Simulation summary

We ran PBEsol on the O interstitial at the (131) twin boundary of C54-type TiSi2 (one solute atom per 0.73 nm², with a the shortest axis and c the longest) (remark: not checked against measurements) and found that its segregation energy from an interstitial site in bulk TiSi2 (negative if bound) (most stable site) is -1.16 eV.
When a Br atom (bonded to Al; accepting an H bond from O; one of 2 alike) of intact adsorbed AlBr3 on α-cristobalite SiO2 (101) with silanol number αOH = 4.9 nm⁻² (single silanols) (coverage 0.61 per nm²) is calculated with HSE06 ΔSCF on r²SCAN+rVV10 geometries (remark: its lab check passed, but had no case like this), the core-level Br 3d5/2 binding energy (from the vacuum level of the adsorbate-free surface, calibrated to one measured line) is 75.19 eV.
We ran HSE06-D3(BJ)//r²SCAN+rVV10 on the reaction O-H* + Ru(tmm)(CO)3 → O-Ru(CO)3(tmm·H)* (Ru(tmm)(CO)3 = tricarbonyl(trimethylenemethane)ruthenium) at a full inhibitor layer of trimethoxy(propyl)silane (bound by Si(nPr)(OMe)3 + H* → SiC5H13O2* + CH4O; 1.6 per nm²) on amorphous Ta2O5 with 4.7×10¹⁴ OH/cm² (1.27 nm² cell) (remark: not checked against measurements; a higher saddle may lie on the way; an unconfirmed saddle; one patch of a glass that a learned potential made; the slab has a lower form) and found that its transition-state energy (relative to the separated reactants) is 0.79 eV, its activation barrier (from the adsorbed state) is 1.53 eV and its shift of the transition-state energy by the inhibitor (inhibited less uninhibited surface, each at its best site) is 0.65 eV.
When HCl adsorbed on hydroxylated monoclinic HfO2(001), with 7.6 bridging OH per nm² (coverage 0.95 per nm², reacted: split into Cl (on Hf) and H (on O), 1 Cl-H bond opened) is calculated with rev-vdW-DF2//r²SCAN+rVV10 (remark: not checked against measurements; other products may be lower), the reactive adsorption energy from the gas (negative if exothermic) is -1.35 eV.